Simulation summary

Calculations on a (001)-cut slab of ScSb (scandium antimonide) (approximately 12 Å thick, with Gd on the outermost Sc sites) with LDA (VWN) yield a density of states within about 0.2 eV of the Fermi energy of 0.206 states/eV per atom, an electron spin polarization in an energy window around EF of 1.90 % and a maximum local spin moment of 6.940 Bohr magnetons. Calculations on the (110) surface of tetragonal WSi2 (I4/mmm) (11.3 Å film) with DFT-LDA yield a density of states within about 0.2 eV of the Fermi energy of 0.453 states/eV per atom. Calculations on TiSe (titanium selenide) (P6_3/mmc, No. 194) with DFT (PBEsol) yield a density of states within about 0.2 eV of the Fermi energy of 0.577 states/eV per atom and a mean Fermi velocity ⟨vF⟩ of 2.698 10⁵ m/s. With DFT-LDA, we obtain for the (11-20) face of Ni-Au-In-Bi compound Ni2AuInBi (P3m1, No. 156) (4.4 Å thin film) a density of states within about 0.2 eV of the Fermi energy of 0.673 states/eV per atom. With DFT (PBE), we obtain for CoPtGeSi(001) (P2_1, No. 4) (16.5 Å thin film) a density of states within about 0.2 eV of the Fermi energy of 0.404 states/eV per atom. Calculations on an ultrathin sheet of HfTiS2Se2 (P2/m, No. 10) (2 ML) with PBE+D3(BJ) (remark: doubtful) yield a density of states within about 0.2 eV of the Fermi energy of 0.104 states/eV per atom. With DFT (r2SCAN), we obtain for the (100) face of Pt-Al compound PtAl2 (I4/mcm, No. 140) (9.1 Å thin film) (remark: doubtful) a density of states within about 0.2 eV of the Fermi energy of 0.409 states/eV per atom. Calculations on Fe2GeSi(100) (P2_1, No. 4) (4.6 Å thin film) with DFT-LDA yield a density of states within about 0.2 eV of the Fermi energy of 0.709 states/eV per atom, an electron spin polarization in an energy window around EF of -32.18 % and a maximum local spin moment of 2.224 Bohr magnetons. Calculations on the (11-20) face of LaAuGe (lanthanum gold germanide) (P6_3mc, No. 186) (4.5 Å thin film) with WC (remark: doubtful) yield a density of states within about 0.2 eV of the Fermi energy of 0.374 states/eV per atom. With DFT (PBE), we obtain for the (11-20) face of Ti-Cu compound TiCu (P-6m2, No. 187) (6.8 Å thin film) a density of states within about 0.2 eV of the Fermi energy of 1.288 states/eV per atom. Calculations on the (10-10) surface of NiAs-type SnCu (P63/mmc) (14.3 Å film) with DFT (PBEsol) yield a density of states within about 0.2 eV of the Fermi energy of 0.460 states/eV per atom. With AM05, we obtain for the (010) face of TiPdSi2 (titanium palladium silicide) (Pmc2_1, No. 26) (9.5 Å thin film) a density of states within about 0.2 eV of the Fermi energy of 0.556 states/eV per atom.